Computed values

Task: estimate the r2SCAN meta-GGA result for TaNbW2S7O (Cm).
Answer: energy of formation -0.97 eV/atom

Q: What does DFT (PBEsol) give for a (112̄0) slab of rhombohedral Al1 In1 O3 (R3c, No. 161) (10.3 Å thick layer)?
A: The electron affinity is 4.80 eV.

Q: What does DFT (PBEsol) give for the (10-10) surface of AlCu (R-3m) (4.8 Å film) (remark: doubtful: it includes the strain energy of another functional's geometry)?
A: The surface energy is 1.40 J/m2.

Q: What does LAK give for monoclinic O4 Si1 Sn1 (C2, No. 5) (remark: doubtful: it includes the strain energy of another functional's geometry)?
A: The energy of formation is -2.29 eV/atom.

Task: estimate the r2SCAN meta-GGA result for a (111) slab of cubic Mg3 Sc1 (Pm3̄m, No. 221) (5.2 Å thick layer).
Answer: work function 3.86 eV

Task: estimate the DFT (PBEsol) result for a (100) film of Ni2GeSi (about 9 Å thick, with V for the outermost Ge).
Answer: work function 4.21 eV

Q: What does PET-OMat-S (machine-learned potential) give for monoclinic Ge1 Mo1 Si1 (P2₁/m, No. 11)?
A: The bulk modulus is 164 GPa.

Task: estimate the AM05 result for a neutral In vacancy (site 1 of 2) in rhombohedral Al1 Ga1 In2 O6 (R3, No. 146) (40-atom supercell).
Answer: net spin moment of the cell 3 μB and largest spin moment on one atom 0.454 μB

Q: What does r2SCAN meta-GGA give for neutral antisite Ni on the Al sublattice in cubic Al4 Co1 Ni3 (Im3̄m, No. 229) (32-atom supercell) (remark: doubtful)?
A: The net spin moment of the cell is 6.117 μB.

Task: estimate the BLYP result for a neutral Ti vacancy (site 2 of 2) in Ti6ZnSn (P-6m2) (24-atom cell, from the pure elements).
Answer: defect formation energy 1.53 eV

Q: What does DFT (PBEsol) give for a neutral As-on-Al antisite (next to 1 As and 3 P) in Al3P2As (P3m1) (under -1.2% of biaxial strain in the (0001) plane ({111} on the underlying cubic axes), 24-atom cell, from the pure elements)?
A: The defect formation energy is 2.44 eV.

Task: estimate the DFT (PBEsol) result for the (001) surface of Ta2WSi6 (C222) (6.5 Å film).
Answer: surface energy 2.51 J/m2

Q: What does optB88-vdW give for a (101̄0) slab of rhombohedral Co1 Ni1 (R3̄m, No. 166) (4.2 Å thick layer)?
A: The work function is 4.53 eV.

Q: What does revPBE give for NbWS4 (P-6m2)?
A: The density of states within about 0.4 eV of the Fermi level is 0.361 states/eV per atom.

Task: estimate the CHGNet 0.3.0 (machine-learned potential) result for a (110) slab of tetragonal Ta1 Te4 (P4/mcc, No. 124) (18.4 Å thick layer).
Answer: surface energy 0.01 J/m2

Task: estimate the DFT-LDA result for a (112̄0) slab of hexagonal MoP (4.8 Å thick layer) (remark: doubtful: it includes the strain energy of another functional's geometry).
Answer: surface energy 2.67 J/m2